We ran DD-PBE0 on HSE06 geometries on a pair made of N on the O site and N on the O site in rutile SnO₂ (space group P4₂/mnm, No. 136) (q = -1, S = 1/2, approximate Cs symmetry) and found that its total spin population on the N atoms is 0.96 electrons, its total spin population on the O atoms is 0.06 electrons and its total spin population on the Sn atoms is -0.02 electrons.